Simulation summary

MnCo2Si (space group P4/mmm), Al substituting for Si, 1 in 8 by r2SCAN meta-GGA -> ΔE_sub 0.1 eV
Zr₂Co₃Si₄ (space group P2₁/c), Ta dopant on a Zr site, 1/8 substitution by DFT (PBEsol) -> lattice parameter along the a axis 7.252 Å, unit-cell parameter b 6.727 Å, c lattice constant 5.144 Å, average bond length at the dopant site (18 nearest neighbors) 2.938 Å, atomic volume change ΔΩ/Ω_0 -0.862 %
La₂Ir₂Cu (space group Immm) by optB88-vdW (remark: doubtful: it includes the strain energy of another functional's geometry) -> formation energy -0.6 eV atom⁻¹
Mg4Au3Bi (space group R-3m), neutral C interstitial, 32-atom cell, from the pure elements by HSE06 hybrid DFT (remark: doubtful: it includes the strain energy of another functional's geometry) -> E_form 3.1 eV